First-principles data

Compound	Symmetry	Case	Functional	Result	experimental value
GaAlNP	Pm, #6	3 + 3 superlattice	PBE	calculated energy band gap 0.00 eV	-
Heusler InMnCu2	-	-	LAK	density of states within about 0.4 eV of the Fermi energy 0.298 states/eV per atom; spin polarization near EF -15.09 %; highest spin moment of any atom 3.959 μ_B	-
Bi2Au2PNCl2	R3m, #160	2 + 2 superlattice	vdW-DF-cx	density of states within about 0.4 eV of the Fermi energy 0.403 states/eV per atom	-
cubic Laves phase SrPd2	Fd-3m	-	r²SCAN	mass density 8.192 g/cc; avg. NN distance rNN 2.942 Å; a-axis lattice constant 7.869 Å; mean nearest-neighbour (NN) distance of palladium for a coordination number of 6 2.782 Å	density 8.474 g/cm³ (Cu2Mg type (C15)), a = 7.826 Å (C15 Cu2Mg type)